DFT results

When an O atom (in CH3AlClO3; bonded to 2 O; accepting an H bond from O) of the adsorbed product of the step O-AlMeCl* + O3 → O-AlCl(OOOMe)* (earlier: AlMe2Cl monomer binds at O-H and loses Me as CH4) on hydroxylated (0001) surface of α-Al₂O₃ with a bridging OH density of 15.3 nm⁻² (adsorbed at a surface density of 0.73 × 10¹⁴ per cm²) is calculated with r²SCAN ΔSCF on r²SCAN+rVV10 geometries (remark: not checked against measurements; the product may have lower forms; less sure, as electrons probably drifted into a level that the hole pulls down), the core-level O 1s binding-energy shift (relative to O bonded to 2 O in gaseous O3) is -8.59 eV and the final-state (screening) part of the O 1s shift (relative to O bonded to 2 O in gaseous O3) is -2.52 eV.
We ran r²SCAN ΔSCF on r²SCAN+rVV10 geometries on an O atom (in CO2; bonded to C) of reacted CO2 (inserted into a surface Si-Si bond) on Si(100)-(2×1) with one NH₂ and one H coadsorbed on each dimer in a non-alternating arrangement along the row (adsorbed at a surface density of 0.85 × 10¹⁴ per cm²) (remark: not checked against measurements; other products may be lower; less sure, as electrons probably drifted into a level that the hole pulls down) and found that its core-level O 1s binding-energy shift (relative to O bonded to C in gaseous CO2) is -6.18 eV and its final-state (screening) part of the O 1s shift (relative to O bonded to C in gaseous CO2) is -3.46 eV.
When an O atom (in CH3O; bonded to C, and to 3 Ru of the surface) of the adsorbed product of the step MeOH → OMe* + H* (MeOH dissociates at a bond to H) on Ru(0001), with a quarter layer of O in hcp hollows (2×2) (coverage 0.99 per nm²) is calculated with r²SCAN ΔSCF on r²SCAN+rVV10 geometries (remark: not checked against measurements; the product may have lower forms), the core-level O 1s binding-energy shift (relative to O bonded to H and C in gaseous MeOH, after adding the adsorbate-free surface's work function) is -2.53 eV, the initial-state part of the O 1s shift (relative to O bonded to H and C in gaseous MeOH, after adding the adsorbate-free surface's work function) is 2.40 eV and the final-state (screening) part of the O 1s shift (relative to O bonded to H and C in gaseous MeOH, after adding the adsorbate-free surface's work function) is -4.93 eV.
We ran r²SCAN ΔSCF on an O atom (neighbours Zn at 2.00 Å (which has 3 O), Zn at 2.02 Å (4 O), In at 2.11 Å (4 O), In at 2.31 Å (6 O); 2.66 Å from the defect) at an O vacancy (charge 0; the missing O was bonded to 2 In and 2 Zn; nearest metals In at 1.8 Å, Zn at 1.8 Å, Zn at 2.5 Å, In at 2.7 Å and Zn at 3.1 Å) in amorphous indium-zinc oxide (1:2 In:Zn) (remark: not checked against measurements; a learned potential made the glass) and found that its core-level O 1s binding-energy shift (relative to its element's mean in the defect-free film) is 0.42 eV.
We ran r²SCAN ΔSCF on HSE06 geometries on an O atom (bonded to 2 Si at 1.62 to 1.68 Å with an angle of 124°; 2.6 Å from the defect's centre; 1.5 Å into the amorphous SiO2 from the interface) at an O vacancy (charge 0; 1.8 Å into the amorphous SiO2 from the interface) in a stack of SiO₂/Si₀.₇₅Ge₀.₂₅(001) system with the in-plane lattice parameter fixed to that of Si (remark: atoms' shifts narrowly missed their lab check; one small model of the interface; the alloy is an ordered stand-in) and found that its core-level O 1s binding-energy shift (relative to the same atom without the defect) is -0.34 eV.
We ran r²SCAN ΔSCF on Sb on Al's site in rhombohedral LaAlO3 in R-3c (charge 0, atom: O with 1 Al at 1.80 Å, 1 Sb at 2.18 Å and 4 La at 2.37 to 3.22 Å, 2.2 Å from the defect) (remark: such values missed their lab check) and found that its core-level O 1s binding-energy shift (relative to the perfect crystal) is -0.72 eV, its initial-state part of the O 1s shift (relative to the perfect crystal) is -0.35 eV and its final-state (screening) part of the O 1s shift (relative to the perfect crystal) is -0.37 eV.
We ran r²SCAN ΔSCF on an O atom (neighbours Ga at 1.84 Å (which has 4 O), In at 2.15 Å (5 O), In at 2.16 Å (6 O); 3.11 Å from the defect) at an O vacancy with one H 2.1 Å away (charge -1; as H on metal; the missing O was bonded to 2 In and 1 Ga; the metals nearest to the vacant site are Ga at 1.5 Å, In at 1.7 Å, In at 2.3 Å, Ga at 3.8 Å and In at 3.9 Å) in amorphous In-Ga-Zn-O (In:Ga:Zn = 2:1:1) (remark: not checked against measurements; a learned potential made the glass; metals trap two of the electrons, and in HSE06 such forms are almost never as stable as charge +1; without the cell's charged background, about 0.2 eV higher per unit of positive charge) and found that its core-level O 1s binding-energy shift (relative to its element's mean in the defect-free film) is -0.23 eV.
We ran LAK ΔSCF on r²SCAN geometries on an O atom (neighbours Ga at 1.88 Å (which has 4 O), Zn at 2.01 Å (4 O), Zn at 2.04 Å (4 O), Zn at 2.07 Å (4 O); 3.14 Å from the defect) at an O vacancy (charge +2; the missing O was bonded to 2 Ga and 1 Zn; nearest metals Ga at 3.0 Å, Zn at 3.0 Å, Ga at 3.0 Å, Ga at 3.0 Å and Ga at 3.7 Å) in amorphous gallium-zinc oxide (1:1 Ga:Zn) (remark: not checked against measurements; a learned potential made the glass; includes a lasting rearrangement of the glass; without the cell's charged background, about 0.2 eV higher per unit of positive charge) and found that its core-level O 1s binding-energy shift (relative to its element's mean in the defect-free film) is 0.46 eV.